Task: estimate the RPBE result for the (110) twin boundary in MnP-type NiSi with interstitial fluorine (1.47 at/nm² of solute) (remark: not checked against measurements).
Answer: segregation energy from the same sort of site in bulk NiSi (negative if bound) (most stable site) -0.85 eV